Compound & Space group & Case & Theory & Remark & Specific surface energy [J m⁻²] \\
\hline
BiScS3 & Pnma, orthorhombic & (201) surface plane & r²SCAN & - & 0.6 \\
fluorite-type cobalt disilicide & - & (111) surface plane, non-spin-polarized & r²SCAN & - & 1.7 \\
AlTiSbO6 & P42nm, tetragonal & (110) surface plane & r2SCAN+U & - & 1.1 \\
Li2Pd2H3 & Cmmm, orthorhombic & (311) surface plane & r²SCAN & - & 0.9 \\
W7N & I4/m, tetragonal & (112) surface plane & r²SCAN & - & 3.2 \\
Rb3Sc(BO3)2 & Fd-3m & (111) surface & r²SCAN & - & 0.4 \\
HfZrO & P21/c, monoclinic & (102) surface plane & r²SCAN & - & 2.0 \\
Mg3GeN & Pm-3m, cubic & (100) surface plane & r²SCAN & - & 0.9 \\
ZnF2 & Pbcn & (110) surface & r²SCAN & - & 0.6 \\
Bi2CuI7 & P1, triclinic & (1-11) surface plane & r2SCAN+rVV10 & - & 0.2 \\
mercury(I) tungstate & C2/c, monoclinic & (31-1) surface plane & r²SCAN & - & 0.3 \\
Mn2TeS & Pmn21, orthorhombic & (010) surface plane & r2SCAN+rVV10 & - & 0.7 \\
PoTe & P2, monoclinic & (111) surface plane & r2SCAN+rVV10 & may be polar & 0.4 \\
Cu2HgGeTeS3 & Cm & (110) surface & r2SCAN+rVV10 & - & 0.5 \\
NaSr2Ta3O9 & P-3c1 & (01-12) surface & r²SCAN & - & 1.3 \\
MgPtO3 & R3c, rhombohedral & (11-20) surface plane & r²SCAN & - & 2.1 \\